Crystal	Symmetry	Case	Method	Remark	E_vac − EF [eV]
Fe7Co	I4/mmm, No. 139	(100) surface plane, film thickness 4.0 Å	PBEsol+SOC	-	4.8
MgAu2Bi	P4/mmm, No. 123	(110) surface plane, film thickness 4.8 Å	r2SCAN+D4	-	3.9
diindium selenide	-	(001) surface slab, ≈9 Å thick, In → Tl substitution at the outermost In sites	HSE12s	-	3.2
Ag3Cu7	P4mm	(110) surface, 7.7 Å film	PBEsol	-	4.6
La3Pd	Cmcm	(110) surface, 7.3 Å film	HSE12	-	2.7
NbWB	Cmcm, No. 63	(100) surface plane, film thickness 6.5 Å	r2SCAN	-	4.2
Np2Se5	P42/nmc	(001) surface, 5.2 Å film	optB86b-vdW+SOC	-	4.4
MoPd2	R-3m, No. 166	(0001) surface plane, film thickness 13.5 Å	MS-B86bl	-	4.0
MgPtAs	F-43m	(110) surface, 8.6 Å film	r2SCAN	-	4.2
Hf3CSb	Cmcm, No. 63	(100) surface plane, film thickness 3.5 Å	MS0	-	3.4
PdAuBi4	P21/c, No. 14	(010) surface plane, film thickness 3.4 Å	r2SCAN	-	4.7
MgAuZn2	I-4m2, No. 119	(100) surface plane, film thickness 10.1 Å	HSEsol+SOC	doubtful	4.2